elpasolite Rb2NaGaF6 by r²SCAN => absolute ratio of negative- to positive-Grüneisen mode contributions to thermal expansion at room temperature, calculated with r²SCAN 0.00 %